Simulation summary

At the PBE level, OsSi (space group Pm-3m) shows a density of states within about 0.2 eV of the Fermi level of 0.141 states/eV per atom. At the r2SCAN level, Al3 Ir1 (space group #194) shows a density of states within about 0.2 eV of the Fermi level of 0.205 states/eV per atom. According to AM05, L12 ScPd3 (space group Pm-3m) has a density of states within about 0.2 eV of the Fermi level of 0.705 states/eV per atom and a mean Fermi velocity of 3.619 10⁵ m/s. At the LDA level, Ag2 Cu1 Sn1 (space group #225) (constrained to the LiAg2Sn lattice) shows a density of states within about 0.2 eV of the Fermi level of 0.211 states/eV per atom and a mean Fermi velocity of 12.01 10⁵ m/s.